compound	space group	method	remark	result
CsCd2GaSe4	I-42m	r²SCAN+D4	doubtful: a reported test of magnetic order or of stability may not show what is said of it	mean electronic relative permittivity 6.954
Li2ZnGeSe4	Pc	DFT-PBEsol	-	mean electronic relative permittivity 6.105; long-wavelength refractive index (mean over directions) 2.471
NaInH4	Cmcm	DFT-r2SCAN	-	mean electronic relative permittivity 2.985; long-wavelength refractive index (mean over directions) 1.728
SrGeO2	Pmmn	DFT-r2SCAN	-	mean electronic relative permittivity 3.621; long-wavelength refractive index (mean over directions) 1.903
NaSbTe2	C2/m	DFT-PBEsol	doubtful: it relaxed to a cell whose proportions differ from the given one's by over 8%	mean electronic relative permittivity 16.27; long-wavelength refractive index (mean over directions) 4.033
ordered Mg0.2Cd0.8Te0.2S0.8	Imm2	DFT-PBEsol	doubtful	mean electronic relative permittivity 6.348; long-wavelength refractive index (mean over directions) 2.520
ordered AgBr0.75Cl0.25	Amm2	DFT-PBEsol	doubtful	mean electronic relative permittivity 4.477; long-wavelength refractive index (mean over directions) 2.116
Rb2AcYTe2S2	P2/m	DFT-PBEsol	-	mean electronic relative permittivity 5.515; long-wavelength refractive index (mean over directions) 2.348